Simulation summary

In₂CeLiBr₆ (P2₁/c); r2SCAN+U; net spin moment 0.1 μ_B/atom
C4H8Cl4O2Re (C2/c); r2SCAN+rVV10; net spin moment 0.0 μ_B/atom
MnMgPbCl₆ (P3̄1c); r2SCAN+U+rVV10; net spin moment 0.0 μ_B/atom
PuPa₂Sr₃P₆ (C2/m); r2SCAN+rVV10; net spin moment 0.5 μ_B/atom
Ni3Cu2 (R-3m); r2SCAN; net spin moment 0.0 μ_B/atom
AuVSc₂N (P4/mmm); r2SCAN; net spin moment 0.0 μ_B/atom
C₄H₁₄N₂O₁₀S₂V (P1̄); r2SCAN+U+rVV10; net spin moment 0.0 μ_B/atom
Tl4CrPu3S8 (R-3m); r2SCAN+rVV10; net spin moment 1.1 μ_B/atom
IrTl₂Na₂O₆ (C2/m); r2SCAN; net spin moment 0.1 μ_B/atom
AgLi₄Cl₆ (Cc); r2SCAN; net spin moment 0.0 μ_B/atom
PuNa₂GeSe₄ (P2/m); r2SCAN+rVV10; net spin moment 0.0 μ_B/atom
Rh₂La₆O (P2₁/c); r2SCAN; net spin moment 0.2 μ_B/atom
RhBiSr₂O₆ (C2/m); r2SCAN; net spin moment 0.0 μ_B/atom
RuMnLiO₆ (C2); r2SCAN; net spin moment 0.0 μ_B/atom
Co₂Na₇O₆ (Cc); r2SCAN+U; net spin moment 0.1 μ_B/atom
Mn₄ZnF₁₀ (R3̄m); r2SCAN+U; net spin moment 0.0 μ_B/atom